Calculated properties

crystal & case & theory & remark & ΔE(S→T) [eV] \\
\hline
a free-standing (011) film of 8 cation layers cut from monoclinic (P21/c) HfO2 & with 3 × (O added as a peroxide) on each face per 37 Å² cell & r²SCAN+rVV10 & not checked against measurements; rough & 3.3 \\